AuSe2Br6 in P-1, no. 2, P = 3 GPa / rev-vdW-DF2 / volume per atom: 26.6 A^3/atom